Computed values

According to transition-state theory on rev-vdW-DF2//r2SCAN+rVV10 (no better than guessing on published processes), the initial uptake of tricarbonyl(trimethylenemethane)ruthenium after the inhibitor acetylacetone (enol) (100 Pa; a full layer wherever it stays) on wurtzite CoO(0001) with 5.7 bridging OH per nm² (a model of cobalt's native oxide) versus amorphous SiO2 with 4.1 OH per nm² (precursor gas at 10 Pa) (remark: this method missed its lab check on sticking probabilities; first steps on ideal surfaces, not a film's selectivity; one patch of a glass that a learned potential made; the reference surface relaxed to a lower form; the slab has a lower form; this approach missed its lab check on selectivity; this method nearly closes the oxide's gap; uptake on oxidised Co is rough) has a log10 of the uptake rate on oxidised Co over that on SiO2 at 150 °C of -18.6.